DFT results

GaGeKSe4 (space group #82) was studied in r2SCAN+rVV10, where its ΔE_f equals -0.7 eV atom⁻¹.

Within r2SCAN+rVV10, BaS4Se3 (space group #143) is found to have a flatness of the Wulff construction of 1.

Within r2SCAN+U, LiSr6La2V3O16 (space group P-1) is found to have a ΔE_f of -3.1 eV atom⁻¹.

Within HSE06, Ga23Nb5O48PZn (space group #1) is found to have a calculated electronic band gap of 1.7 eV.